{"formula": "formation of CH3SiH(CH3)SiCl2CH3 from SiH(CH3)3 and SiCl2 via gas-phase insertion", "xc": "ωB97X-D3(BJ)", "Hirshfeld charge on the less positive Si at the reaction site in the product [e]": 0.26, "Hirshfeld charge on the more positive Si at the reaction site in the product [e]": 0.27}